Crystal; Symmetry; System; experiment; Theory; Remark; Calculated band gap Eg [eV]
PbCd2SSe2; P-3m1; -; -; PBEsol; doubtful: the gap is so narrow that the bands may be crossed or inverted; 0.06
ringwoodite (Mg2SiO4); -; (001) biaxial strain, ε = -2.4%; unstrained Mg2SiO4 (forsterite, Pnma): band gap 8.7 eV (300 K, normal-incidence specular reflectance); PBE0-1/3; -; 8.94
lithium niobite (LiNbO2); -; (11-20) biaxial strain, ε = +1.6%; -; HSE06; -; 2.25
Ta2Co3Cu; R-3m; -; -; HSEsol; -; 0.00
NbNi2Si2; Fmmm; -; -; HSE06; -; 0.00
Ba2LaZrO6; C2/m; -; -; PBEsol; -; 0.00
LiNiBr4; I-4; -; -; PBEsol; -; 0.44
FeNiP; P-62m; [11-20], [0001] shear strain component = +5.4%; -; HSE06; -; 0.00
Ca2PtAu3; R-3m; -; -; LDA; -; 0.00
Sc2InGaO6; P-3m1; at p = 6 GPa; -; QSGW; -; 5.18
body-centered tetragonal ZnO; -; -; ZnO (phase not stated): band gap 3.44 eV (2 K); r2SCAN; -; 1.21
K2PbHfTe4; P2/m; at p = 2 GPa; -; HSE06; -; 0.75